First-principles data

1. slab model of the tetragonal Hf₀.₅Zr₀.₅O₂ (112) surface (P42/nmc, free-standing, 12 cation layers), Miller indices referred to a 3.6 × 3.6 × 5.2 Å cell, alternating Hf and Zr planes, clean surface: one-shot HSE06 on r2SCAN+rVV10 orbitals and geometries (remark: this method missed its lab check; it may have no barrier to the lower form; only metastable; the k-mesh can miss a band edge) IE from the bulk valence band edge (two-face mean) 7.96 eV